{"formula": "rhombohedral magnesium germanium nitride", "sg": "R-3m", "xc": "PBEsol", "elastic Debye temperature [K]": 819.9}
{"formula": "monoclinic rhodium tin telluride (RhSnTe)", "sg": "P21/c", "case": "ε_biax = +3% in the (010) plane, all other strains zero", "xc": "HSE06", "mean distance to the nearest neighbour [Å]": 2.656, "shortest distance from Te to its first shell of neighbours [Å]": 2.714, "longest distance from Te to its first shell of neighbours [Å]": 3.003}
{"formula": "B2 MnNi", "sg": "Pm-3m", "case": "+1% axial strain in the [001] direction", "xc": "PBEsol+SOC", "net magnetic moment [μB/atom]": 2.14}
{"formula": "IrSbP", "sg": "P21/c", "case": "+0.8% biaxial strain in the (001) plane", "xc": "r2SCAN", "volume [Å³/atom]": 18.9}